Relaxed structures from a DFT study of Te on As's site next to a vacancy of Ga in GaAs (F-43m)

They can include metastable forms and reference structures, such as a clean host or a free molecule. Learned potentials proposed many of the starting structures, and made any amorphous part.

A periodic cell (As127Ga127Te, charge -1, net moment 1 μB), relaxed in HSE06:
255
Lattice="-11.3671 11.3671 11.3671 11.3671 -11.3671 11.3671 11.3671 11.3671 -11.3671" pbc="T T T"
Ga 11.37 8.527 -8.527
Ga 8.529 11.371 -8.531
As 7.104 7.105 -7.104
As 12.789 7.105 -7.104
As 9.946 9.947 -7.106
As 7.106 12.787 -7.104
Ga 11.368 5.682 -5.684
Ga 8.525 8.526 -5.686
As 7.103 4.264 -4.265
As 12.79 4.262 -4.263
As 9.947 7.105 -4.264
As 7.103 9.945 -4.263
As 4.263 12.788 -4.261
Ga 17.062 2.848 -2.838
Ga 8.523 5.682 -2.847
Ga 14.211 5.686 -2.84
Ga 5.677 8.52 -2.848
Ga 11.367 8.525 -2.842
Ga 8.522 11.368 -2.842
Ga 5.684 14.211 -2.838
As 7.101 1.422 -1.424
As 12.789 1.42 -1.422
As 18.469 1.422 -1.418
As 4.258 4.261 -1.425
As 9.944 4.256 -1.429
As 15.629 4.265 -1.42
As 7.1 7.102 -1.425
As 12.791 7.108 -1.42
As 4.26 9.944 -1.423
As 9.947 9.95 -1.423
As 1.422 12.788 -1.42
As 7.109 12.792 -1.415
As 4.261 15.637 -1.422
Ga 5.682 0.001 -0.002
Ga 11.369 -0.002 0.001
Ga 17.054 0.007 -0.001
Ga 2.831 2.838 -0.009
Ga 8.523 2.838 -0.003
Ga 14.211 2.842 -0.001
Ga 5.677 5.679 -0.006
Ga 11.369 5.673 -0.014
Ga 2.835 8.52 -0.007
Ga 8.524 8.527 -0.012
Ga 5.679 11.368 -0.004
Ga 11.365 11.363 0.013
Ga 2.845 14.211 0.001
As 1.42 -1.417 1.42
As 12.786 -1.423 1.425
As 18.47 -1.419 1.422
As 4.259 1.422 1.418
As 9.946 1.42 1.421
As 15.628 1.421 1.424
As 1.418 4.264 1.419
As 7.101 4.26 1.418
As 12.789 4.262 1.419
As -1.421 7.105 1.421
As 4.258 7.102 1.417
As 9.936 7.087 1.399
As 1.42 9.945 1.419
As 7.098 9.94 1.415
As -1.421 12.787 1.423
As 4.268 12.792 1.425
As 1.422 15.634 1.419
Ga 17.051 -2.841 2.84
Ga 2.844 -0.003 2.841
Ga 8.526 -0.003 2.843
Ga 14.208 -0.001 2.843
Ga -0.003 2.84 2.836
Ga 5.681 2.838 2.84
Ga 11.368 2.841 2.841
Ga 17.053 2.842 2.841
Ga -2.844 5.687 2.843
Ga 2.836 5.682 2.84
Ga 8.524 5.677 2.841
Ga 14.218 5.679 2.839
Ga -0.003 8.526 2.842
Ga 5.671 8.527 2.84
Ga 11.409 8.479 2.771
Ga -2.848 11.371 2.846
Ga 2.841 11.368 2.839
Ga 8.483 11.418 2.8
Ga -0.001 14.211 2.841
Ga -2.841 17.054 2.84
Ga 2.845 17.052 2.843
Ga 5.695 14.207 2.857
As 4.266 -1.424 4.263
As 9.946 -1.426 4.263
As 15.628 -1.423 4.264
As 1.418 1.418 4.261
As 7.104 1.42 4.263
As 12.787 1.421 4.265
As -1.421 4.263 4.262
As 4.254 4.256 4.261
As 9.947 4.262 4.263
As 15.634 4.26 4.264
As 1.419 7.105 4.263
As 7.082 7.087 4.253
As 12.798 7.097 4.257
As -1.423 9.947 4.263
As 4.26 9.949 4.264
As 1.422 12.79 4.263
As 7.121 12.809 4.292
As -1.422 15.63 4.263
As 4.266 15.632 4.265
Te 10.101 10.067 4.418
Ga 8.53 -2.851 5.687
Ga 14.205 -2.85 5.68
Ga 2.847 -2.845 5.686
Ga -0.001 -0.001 5.684
Ga 5.684 -0.002 5.686
Ga 11.366 -0.003 5.683
Ga 17.05 -0.001 5.682
Ga -2.843 2.844 5.683
Ga 2.836 2.837 5.685
Ga 8.524 2.841 5.685
Ga 14.209 2.844 5.685
Ga -0.001 5.682 5.685
Ga 5.669 5.673 5.686
Ga 11.365 5.69 5.682
Ga -2.844 8.527 5.687
Ga 2.841 8.525 5.684
Ga 8.454 8.479 5.726
Ga 0 11.366 5.683
Ga 5.696 11.363 5.681
Ga -2.848 14.207 5.681
Ga 2.848 14.207 5.686
As 4.27 -4.268 7.103
As 9.948 -4.274 7.103
As 15.624 -4.27 7.104
As 1.423 -1.421 7.105
As 7.108 -1.423 7.103
As 12.786 -1.425 7.103
As -1.421 1.423 7.106
As 4.261 1.42 7.105
As 9.948 1.421 7.104
As -4.265 4.267 7.106
As 1.42 4.262 7.107
As 7.102 4.262 7.106
As 12.787 4.267 7.104
As -1.42 7.105 7.106
As 4.263 7.108 7.107
As 9.94 7.097 7.115
As -4.264 9.95 7.104
As 1.422 9.946 7.107
As 7.109 9.971 7.135
As -1.423 12.786 7.102
As 4.271 12.789 7.105
Ga 8.523 -5.693 8.529
Ga 14.189 -5.706 8.506
Ga 11.363 -2.851 8.522
Ga 5.685 -2.842 8.526
Ga 2.839 0.003 8.531
Ga 8.526 -0.001 8.525
Ga 14.206 -0.002 8.523
Ga 0.002 2.84 8.532
Ga 5.682 2.842 8.528
Ga 11.368 2.843 8.526
Ga -2.84 5.685 8.529
Ga 2.843 5.686 8.527
Ga 8.522 5.679 8.534
Ga 14.205 5.696 8.522
Ga -5.688 8.533 8.524
Ga 0.002 8.522 8.53
Ga 5.685 8.538 8.527
Ga 11.342 8.562 8.52
Ga -2.843 11.365 8.528
Ga 2.848 11.37 8.523
Ga 8.586 11.474 8.476
Ga -5.693 14.205 8.515
Ga 0.001 14.204 8.52
As 12.768 -9.922 9.935
As 9.95 -7.107 9.942
As 7.105 -4.262 9.946
As 12.787 -4.27 9.941
As 4.268 -1.418 9.943
As 9.947 -1.423 9.945
As 7.107 1.421 9.945
As -1.419 4.265 9.949
As 4.263 4.265 9.946
As -4.266 7.106 9.947
As 7.104 7.109 9.947
As 12.782 7.119 9.937
As -1.421 9.943 9.95
As -7.112 9.954 9.939
As 9.922 9.972 9.94
As 1.421 1.422 9.955
As 9.948 4.26 9.951
As 1.419 7.099 9.954
As 4.259 9.949 9.951
Ga 8.522 -8.518 11.359
Ga 5.683 -5.68 11.369
Ga 11.359 -5.688 11.36
Ga 2.843 -2.829 11.369
Ga 8.524 -2.841 11.368
Ga 5.682 0.006 11.37
Ga 11.365 -0.001 11.367
Ga -2.827 2.84 11.379
Ga 2.845 2.848 11.379
Ga 8.525 2.841 11.37
Ga -5.678 5.681 11.373
Ga 0.008 5.669 11.386
Ga 5.685 5.687 11.366
Ga 11.366 5.692 11.365
Ga -8.527 8.532 11.363
Ga -2.838 8.518 11.374
Ga 2.842 8.525 11.369
Ga 8.529 8.538 11.361
As 9.946 -9.945 12.78
As 7.104 -7.102 12.791
As 4.264 -4.258 12.788
As 1.451 -1.396 12.793
As 7.105 -1.419 12.787
As -1.392 1.442 12.804
As 4.266 1.422 12.785
As 1.416 4.242 12.81
As -4.256 4.26 12.795
As 7.107 4.266 12.787
As -7.104 7.106 12.785
As -1.421 7.093 12.797
As 4.262 7.106 12.788
As 9.945 7.11 12.786
As -4.263 9.943 12.788
Ga 5.677 -2.829 14.213
Ga 5.675 2.85 14.205
Ga -2.818 5.654 14.233
Ga 2.846 5.674 14.207
Ga -5.677 8.518 14.213
Ga 0.003 8.516 14.214
Ga 2.793 0.107 14.269
Ga 0.094 2.766 14.31
As 7.103 -4.257 15.629
As 4.256 -1.395 15.606
As 7.096 1.422 15.63
As -1.406 4.223 15.644
As 4.259 4.26 15.633
As -4.254 7.093 15.63
As 1.419 7.094 15.632
As 1.304 1.252 15.803
Ga 5.681 -5.675 17.05
Ga 2.837 -2.805 17.026
Ga 2.778 2.793 16.966
Ga 5.677 5.679 17.043
Ga 5.667 0.002 17.056
Ga -2.741 2.766 17.145
Ga -5.665 5.669 17.059
Ga 0.005 5.654 17.056
As -1.248 1.252 18.354
As 4.253 -4.248 18.466
As 1.436 -1.413 18.487
As 4.251 1.445 18.452
As -4.241 4.242 18.467
As 1.417 4.229 18.468
Ga -0.085 2.792 19.829
Ga 2.833 0.04 19.884
Ga 0.005 0.002 22.718

A periodic cell (As127Ga127Te, charge -2), relaxed in HSE06:
255
Lattice="-11.3671 11.3671 11.3671 11.3671 -11.3671 11.3671 11.3671 11.3671 -11.3671" pbc="T T T"
As 7.111 7.11 -7.108
As 9.948 9.948 -7.109
Ga 5.692 5.692 -5.684
Ga 11.369 5.684 -5.683
Ga 17.055 5.674 -5.673
Ga 8.53 8.53 -5.685
Ga 5.684 11.369 -5.683
Ga 5.674 17.055 -5.673
As 9.946 7.104 -4.261
As 15.628 7.104 -4.262
As 7.105 9.945 -4.261
As 7.104 15.627 -4.262
Ga 11.365 2.841 -2.842
Ga 17.06 2.844 -2.835
Ga 8.521 5.68 -2.842
Ga 14.206 5.683 -2.838
Ga 5.681 8.521 -2.842
Ga 11.363 8.527 -2.834
Ga 2.841 11.365 -2.842
Ga 8.528 11.363 -2.834
Ga 5.683 14.206 -2.838
Ga 2.844 17.06 -2.835
As 7.103 1.417 -1.417
As 12.79 1.422 -1.421
As 4.255 4.255 -1.423
As 9.945 4.26 -1.421
As 15.627 4.264 -1.418
As 1.417 7.103 -1.417
As 7.101 7.101 -1.422
As 12.784 7.1 -1.42
As 4.26 9.945 -1.421
As 9.945 9.945 -1.409
As 1.422 12.789 -1.421
As 7.1 12.784 -1.42
As 4.264 15.627 -1.418
Ga 11.366 0.002 -0.001
Ga 17.059 0.011 -0.009
Ga 2.818 2.818 -0.025
Ga 8.521 2.839 0
Ga 14.205 2.849 0.007
Ga 19.885 2.844 -0.01
Ga 5.675 5.675 -0.005
Ga 11.357 5.687 0.009
Ga 17.042 5.688 0.008
Ga 2.839 8.521 0
Ga 8.518 8.518 0.014
Ga 14.193 8.527 0.01
Ga 0.002 11.366 -0.001
Ga 5.687 11.357 0.009
Ga 2.849 14.205 0.007
Ga 8.527 14.193 0.01
Ga 5.688 17.042 0.008
Ga 0.011 17.059 -0.009
Ga 2.844 19.885 -0.01
As 7.104 -1.422 1.423
As 12.789 -1.42 1.419
As 4.256 1.419 1.414
As 9.947 1.421 1.423
As 15.629 1.422 1.421
As 21.313 1.418 1.409
As 1.419 4.256 1.414
As 7.101 4.26 1.419
As 12.786 4.269 1.427
As 18.468 4.264 1.423
As -1.422 7.104 1.423
As 4.26 7.101 1.419
As 9.949 7.107 1.427
As 15.622 7.107 1.428
As 1.422 9.947 1.423
As 7.107 9.949 1.427
As 12.762 9.918 1.434
As -1.42 12.789 1.419
As 4.27 12.786 1.427
As 9.918 12.762 1.434
As 1.422 15.629 1.421
As 7.107 15.622 1.428
As 4.264 18.468 1.423
As 1.418 21.313 1.409
Ga 5.683 -2.846 2.844
Ga 17.057 -2.835 2.834
Ga 2.837 -0.006 2.832
Ga 8.525 -0.002 2.843
Ga 14.208 0.005 2.842
Ga 19.894 0.004 2.832
Ga -0.006 2.837 2.832
Ga 5.677 2.837 2.834
Ga 17.044 2.849 2.845
Ga 11.362 2.851 2.846
Ga -2.846 5.683 2.844
Ga 2.838 5.676 2.834
Ga 8.518 5.693 2.839
Ga -0.002 8.525 2.843
Ga 5.693 8.517 2.839
Ga 2.851 11.361 2.846
Ga 0.005 14.208 2.842
Ga 2.849 17.043 2.845
Ga -2.835 17.057 2.834
Ga 0.005 19.894 2.832
Ga 14.185 5.708 2.865
Ga 11.265 8.579 2.926
Ga 8.579 11.265 2.926
Ga 5.708 14.185 2.865
As 7.1 -4.264 4.267
As 12.785 -4.263 4.265
As 4.26 -1.42 4.262
As 9.946 -1.423 4.265
As 15.631 -1.42 4.261
As 1.42 1.419 4.258
As 7.104 1.422 4.261
As 12.787 1.425 4.263
As 18.471 1.422 4.261
As -1.42 4.26 4.262
As 4.262 4.262 4.261
As 9.946 4.274 4.265
As 15.623 4.269 4.264
As -4.264 7.1 4.266
As 1.422 7.103 4.261
As 7.113 7.113 4.269
As 12.78 7.137 4.271
As -1.423 9.946 4.264
As 4.274 9.946 4.265
As -4.263 12.785 4.265
As 1.425 12.787 4.263
As 7.137 12.78 4.271
As -1.42 15.631 4.261
As 4.27 15.623 4.264
As 1.422 18.471 4.261
As 10.092 10.092 4.416
Ga 8.593 8.592 5.602
Ga 8.528 -2.85 5.688
Ga 2.841 -2.843 5.685
Ga 14.21 -2.844 5.682
Ga 0.001 0 5.682
Ga 5.684 -0.001 5.681
Ga 11.368 0.001 5.683
Ga -2.842 2.84 5.685
Ga 2.841 2.841 5.678
Ga 8.527 2.851 5.679
Ga 14.204 2.851 5.689
Ga -0.001 5.684 5.681
Ga 5.692 5.692 5.672
Ga 11.364 5.717 5.686
Ga -2.85 8.527 5.688
Ga 2.851 8.527 5.678
Ga 0.001 11.367 5.683
Ga 5.717 11.364 5.686
Ga -2.844 14.21 5.682
Ga 2.851 14.204 5.689
Ga 14.124 8.58 5.786
Ga 8.58 14.124 5.785
As 12.633 10.093 6.957
As 10.093 12.633 6.957
As 12.762 -7.118 7.132
As 9.945 -4.275 7.105
As 15.625 -4.267 7.106
As 1.419 -1.421 7.106
As 7.105 -1.423 7.105
As 12.786 -1.423 7.104
As -1.421 1.419 7.106
As 4.264 1.422 7.103
As 9.948 1.425 7.102
As 15.627 1.421 7.103
As 1.422 4.264 7.103
As 7.11 4.272 7.103
As 12.786 4.274 7.104
As -1.423 7.104 7.105
As 4.272 7.11 7.103
As 9.952 7.142 7.098
As 15.623 7.107 7.101
As -4.275 9.945 7.105
As 1.425 9.948 7.102
As 7.142 9.952 7.098
As -7.118 12.762 7.132
As -1.423 12.786 7.104
As 4.274 12.785 7.104
As -4.267 15.625 7.106
As 1.422 15.627 7.103
As 7.107 15.623 7.101
Ga 8.518 -5.699 8.532
Ga 14.193 -5.694 8.523
Ga 11.363 -2.85 8.523
Ga 5.68 -2.842 8.529
Ga 2.843 0.001 8.527
Ga 8.53 0.001 8.52
Ga 0.001 2.843 8.527
Ga 5.69 2.849 8.518
Ga 11.372 2.851 8.523
Ga -2.842 5.68 8.529
Ga 2.849 5.69 8.518
Ga 8.548 5.712 8.503
Ga -5.698 8.518 8.532
Ga 0.001 8.53 8.52
Ga 5.712 8.548 8.503
Ga 11.448 8.593 8.457
Ga -2.85 11.363 8.523
Ga 2.851 11.372 8.523
Ga 8.594 11.448 8.457
Ga -5.694 14.193 8.523
As 9.949 -7.112 9.943
As 7.101 -4.263 9.949
As 9.946 -1.423 9.946
As 1.418 1.418 9.946
As 7.111 1.424 9.94
As 4.266 4.266 9.943
As 9.947 4.272 9.94
As -4.263 7.101 9.949
As 1.424 7.111 9.94
As 7.112 7.112 9.938
As 12.781 7.113 9.937
As -7.111 9.949 9.943
As -1.423 9.945 9.946
As 4.272 9.947 9.94
As 9.952 9.952 9.908
As 7.113 12.781 9.937
As 4.258 -1.423 9.95
As -1.423 4.258 9.95
Ga 8.547 8.547 11.338
Ga 11.364 11.364 11.333
Ga 11.356 -5.693 11.363
Ga 8.521 -2.842 11.37
Ga 0.003 0.003 11.387
Ga 5.692 0 11.358
Ga 2.842 2.842 11.359
Ga 8.532 2.849 11.36
Ga 0 5.692 11.358
Ga 5.694 5.694 11.356
Ga -2.842 8.521 11.37
Ga 2.849 8.532 11.36
Ga -5.693 11.356 11.363
As 7.1 -1.423 12.792
As 4.275 1.426 12.775
As 1.426 4.275 12.775
As 7.107 4.266 12.784
As -1.423 7.1 12.792
As 4.266 7.107 12.784
As 9.947 7.11 12.778
As 7.11 9.947 12.778
Ga 5.673 -2.84 14.224
Ga 2.889 -0.05 14.161
Ga 8.524 0.001 14.207
Ga 5.691 2.842 14.208
Ga -0.05 2.889 14.161
Ga -2.84 5.673 14.224
Ga 2.842 5.691 14.208
Ga 0.001 8.524 14.207
As 4.275 4.275 15.625
As 4.249 -1.449 15.655
As -1.449 4.249 15.655
Te 1.279 1.279 15.772
Ga 5.663 0.003 17.047
Ga 0.003 5.663 17.047
Ga 2.889 2.889 17.101
Ga 2.757 -0.103 19.837
Ga -0.102 2.756 19.837
As 1.412 1.412 21.28

A periodic cell (As127Ga127Te, net moment 2 μB), relaxed in DD-r2SCAN (8.6% exact exchange):
255
Lattice="-11.3151 11.3151 11.3151 11.3151 -11.3151 11.3151 11.3151 11.3151 -11.3151" pbc="T T T"
Ga 11.316 8.489 -8.489
Ga 8.489 11.316 -8.489
As 7.073 7.073 -7.072
As 12.728 7.075 -7.072
As 9.901 9.901 -7.073
As 7.074 12.728 -7.072
Ga 5.657 5.657 -5.657
Ga 11.315 5.659 -5.658
Ga 8.487 8.487 -5.658
Ga 5.658 11.316 -5.658
Ga 11.313 11.314 -5.657
As 7.074 4.245 -4.243
As 12.729 4.245 -4.242
As 4.245 7.075 -4.243
As 9.902 7.074 -4.243
As 7.073 9.903 -4.243
As 4.244 12.73 -4.242
Ga 5.658 2.83 -2.831
Ga 2.829 5.659 -2.831
Ga 8.487 5.658 -2.832
Ga 14.146 5.658 -2.828
Ga 5.657 8.488 -2.832
Ga 11.317 8.486 -2.828
Ga 8.485 11.317 -2.828
Ga 5.658 14.146 -2.828
As 1.422 1.422 -1.417
As 7.073 1.415 -1.415
As 12.729 1.414 -1.414
As 4.245 4.245 -1.415
As 9.899 4.238 -1.419
As 15.562 4.242 -1.416
As 1.414 7.074 -1.415
As 7.07 7.07 -1.417
As 12.732 7.075 -1.411
As 4.238 9.9 -1.419
As 9.902 9.903 -1.415
As 1.414 12.73 -1.414
As 7.074 12.733 -1.411
As 4.241 15.563 -1.416
Ga 5.657 0.003 -0.002
Ga 11.316 -0.001 0.001
Ga 2.83 2.83 -0.001
Ga 8.487 2.825 -0.001
Ga 14.147 2.827 -0.002
Ga 11.318 5.647 -0.01
Ga 0.002 5.658 -0.002
Ga 5.656 5.656 -0.001
Ga 2.824 8.487 -0.001
Ga 8.485 8.486 -0.011
Ga -0.002 11.316 0.001
Ga 5.646 11.319 -0.01
Ga 11.311 11.312 0.008
Ga 2.826 14.147 -0.002
As 1.413 -1.412 1.411
As 7.071 -1.415 1.414
As 12.728 -1.414 1.417
As 18.389 -1.415 1.413
As -1.413 1.414 1.411
As 4.243 1.414 1.414
As 9.901 1.413 1.415
As 15.566 1.414 1.408
As 1.413 4.243 1.414
As 7.069 4.238 1.412
As 12.732 4.242 1.414
As -1.415 7.072 1.414
As 4.237 7.069 1.412
As 9.888 7.054 1.399
As 1.413 9.902 1.415
As 7.053 9.889 1.399
As -1.415 12.729 1.417
As 4.241 12.733 1.414
As 1.413 15.566 1.408
As -1.415 18.389 1.413
Ga 5.657 -2.828 2.828
Ga 11.316 -2.831 2.833
Ga 16.973 -2.829 2.829
Ga 2.828 -0.001 2.827
Ga 8.486 0 2.829
Ga 14.148 -0.002 2.826
Ga -0.002 2.828 2.827
Ga 5.655 2.825 2.829
Ga 11.317 2.826 2.828
Ga 16.978 2.826 2.826
Ga 8.484 5.643 2.828
Ga -2.829 5.658 2.828
Ga 2.824 5.656 2.829
Ga 14.152 5.652 2.83
Ga 11.356 8.428 2.77
Ga -0.001 8.486 2.829
Ga 5.642 8.485 2.828
Ga -2.832 11.317 2.833
Ga 2.825 11.318 2.828
Ga 8.427 11.357 2.77
Ga -0.002 14.149 2.826
Ga 5.651 14.153 2.83
Ga -2.83 16.973 2.829
Ga 2.826 16.979 2.826
As 7.073 -4.243 4.242
As 12.729 -4.246 4.245
As 4.243 -1.414 4.243
As 9.899 -1.415 4.244
As 15.559 -1.414 4.243
As 1.411 1.411 4.242
As 7.071 1.413 4.245
As 12.732 1.414 4.243
As -1.415 4.243 4.243
As 4.233 4.233 4.242
As 9.901 4.238 4.245
As 15.564 4.239 4.243
As 7.044 7.044 4.23
As -4.244 7.074 4.242
As 1.412 7.071 4.245
As 12.743 7.066 4.25
As -1.416 9.9 4.243
As 4.237 9.901 4.245
As -4.247 12.73 4.245
As 1.413 12.733 4.243
As 7.066 12.744 4.25
As -1.415 15.56 4.243
As 4.238 15.564 4.243
Te 10.032 10.033 4.4
Ga 11.319 -5.666 5.665
Ga 2.831 -2.83 5.658
Ga 8.487 -2.83 5.66
Ga 14.143 -2.831 5.656
Ga 5.656 0 5.66
Ga 11.313 -0.001 5.657
Ga -2.83 2.831 5.658
Ga 2.822 2.823 5.66
Ga 8.483 2.826 5.661
Ga 14.145 2.829 5.659
Ga 5.64 5.64 5.663
Ga -0.001 5.656 5.66
Ga 11.313 5.657 5.655
Ga 8.413 8.414 5.695
Ga -2.83 8.487 5.66
Ga 2.825 8.484 5.661
Ga -5.666 11.32 5.665
Ga -0.001 11.314 5.657
Ga 5.656 11.313 5.655
Ga -2.831 14.144 5.656
Ga 2.828 14.146 5.659
As 12.746 -7.07 7.071
As 4.248 -4.246 7.073
As 9.902 -4.243 7.071
As 1.416 -1.414 7.074
As 7.072 -1.413 7.073
As 12.728 -1.415 7.07
As -1.415 1.416 7.074
As 4.241 1.413 7.075
As 9.898 1.414 7.075
As -4.247 4.248 7.073
As 1.413 4.241 7.075
As 7.068 4.24 7.076
As 12.729 4.244 7.071
As -1.414 7.072 7.073
As 4.239 7.069 7.076
As 9.901 7.063 7.084
As -4.244 9.902 7.071
As 1.413 9.899 7.075
As 7.062 9.902 7.084
As -7.071 12.746 7.071
As -1.415 12.728 7.07
As 4.244 12.729 7.071
Ga 11.322 8.532 8.45
Ga 8.532 11.323 8.45
Ga 8.49 -5.66 8.485
Ga 5.659 -2.828 8.487
Ga 11.313 -2.829 8.487
Ga 2.826 0.001 8.491
Ga 8.481 0 8.493
Ga 14.14 0.001 8.483
Ga 0.001 2.827 8.491
Ga 5.653 2.826 8.493
Ga 11.315 2.829 8.486
Ga 8.484 5.649 8.496
Ga -2.829 5.66 8.487
Ga 2.825 5.654 8.493
Ga 14.141 5.665 8.482
Ga -5.661 8.49 8.485
Ga -0.001 8.481 8.493
Ga 5.648 8.485 8.496
Ga -2.829 11.313 8.487
Ga 2.828 11.316 8.486
Ga 0 14.141 8.483
Ga 5.665 14.142 8.482
As 9.904 -7.073 9.896
As 7.073 -4.244 9.9
As 4.245 -1.413 9.902
As 9.9 -1.413 9.902
As 1.413 1.413 9.909
As 7.063 1.413 9.911
As -1.413 4.246 9.902
As 4.239 4.24 9.908
As 9.9 4.238 9.905
As -4.245 7.074 9.9
As 1.412 7.064 9.911
As 7.07 7.071 9.903
As 12.726 7.089 9.883
As -7.073 9.904 9.896
As -1.414 9.9 9.902
As 4.238 9.901 9.905
As 9.902 9.902 9.898
As 7.088 12.727 9.883
Ga 8.492 -8.488 11.307
Ga 5.659 -5.658 11.315
Ga 2.833 -2.822 11.319
Ga 8.485 -2.828 11.316
Ga 5.643 0.001 11.334
Ga -2.823 2.834 11.319
Ga 2.826 2.826 11.331
Ga 8.483 2.826 11.321
Ga 0 5.644 11.334
Ga -5.658 5.66 11.315
Ga 5.655 5.656 11.319
Ga 11.312 5.669 11.306
Ga -8.488 8.492 11.307
Ga -2.828 8.486 11.316
Ga 2.826 8.484 11.321
Ga 8.487 8.488 11.312
Ga 5.668 11.312 11.306
As 7.075 -7.074 12.726
As 4.245 -4.242 12.731
As 1.43 -1.399 12.738
As 7.071 -1.414 12.732
As -1.4 1.43 12.738
As -4.243 4.245 12.731
As 7.07 4.242 12.732
As -7.074 7.075 12.726
As -1.415 7.071 12.732
As 4.241 7.071 12.732
As 4.221 1.409 12.756
As 1.409 4.222 12.756
Ga 5.654 -2.823 14.148
Ga 5.65 2.829 14.148
Ga -2.824 5.654 14.148
Ga 2.829 5.65 14.148
Ga 2.773 0.045 14.225
Ga 0.045 2.773 14.225
As 4.24 -1.406 15.557
As -1.407 4.24 15.557
As 4.244 4.244 15.563
As 1.319 1.32 15.727
Ga 2.802 2.803 16.937
Ga 5.653 -5.649 16.971
Ga 2.806 -2.783 16.982
Ga -2.784 2.807 16.982
Ga -5.65 5.653 16.971
As 1.387 -1.336 18.349
As -1.337 1.388 18.349
As 4.232 -4.23 18.385
As -4.231 4.233 18.385
Ga 2.822 0.006 19.781
Ga 0.005 2.823 19.781
Ga 0.006 0.006 22.62
